DFT results

r2SCAN+rVV10 predicts that Mo3WSe2S6 [P-6m2, no. 187] has an electron density of states mass of 2.0 m_e, an effective density of conduction states at 300 K of 7.3e+19 per cm³, a distance to the next conduction band of 0.00 eV, a hole mass of 0.92 m_e, a hole density of states mass of 0.83 m_e and an effective density of valence states at 300 K of 1.9e+19 per cm³. r2SCAN+rVV10 gives KSmS2 [R-3m] an electron density of states mass of 1.4 m_e, an effective density of conduction states at 300 K of 4.1e+19 per cm³, a distance to the next conduction band of 2.54 eV, a hole mass of 0.88 m_e, a hole density of states mass of 1.7 m_e and an effective density of valence states at 300 K of 5.5e+19 per cm³. r2SCAN+U gives VGa2FeO6 [C2/c, no. 15] an electron density of states mass of 9.5 m_e, an effective density of conduction states at 300 K of 7.4e+20 per cm³, a distance to the next conduction band of its spin of 0.00 eV, a hole mass of 15 m_e, a hole density of states mass of 11 m_e and an effective density of valence states at 300 K of 9.3e+20 per cm³. r2SCAN+rVV10 gives Y2BaS4 [Pnma, no. 62] an electron density of states mass of 0.60 m_e, an effective density of conduction states at 300 K of 1.2e+19 per cm³, a distance to the next conduction band of 0.26 eV, a hole mass of 1.0 m_e, a hole density of states mass of 1.4 m_e and an effective density of valence states at 300 K of 4.1e+19 per cm³.